First-principles data

- AsCaClZn, 2D slab: HSE06 hybrid DFT valence band maximum below the vacuum level 5.28 eV
- AgBiIn in #216, (110) surface plane, 4.8 Å thick layer: DFT-LDA (remark: doubtful) electronic density of states near the Fermi level (within about 0.2 eV) 0.570 states/eV per atom
- Ca6Au5Cu in Cmmm, neutral Ca-on-Au antisite (site 1 of 3), 36-atom cell, from the pure elements: r²SCAN+SOC (remark: doubtful: it includes the strain energy of another functional's geometry) ΔE<sub>f</sub> 1.93 eV
- Co<sub>2</sub>Fe<sub>3</sub>Ni<sub>5</sub> in #156, Zn<sub>Co</sub> center (next to 6 Co and 6 Ni), with 25% zinc: DFT (PBEsol) length of lattice vector a 2.470 Å, cell length c 20.19 Å, average distance from the impurity site to the 12 nearest atoms 2.487 Å, relative variation of the volume per atom 0.936 %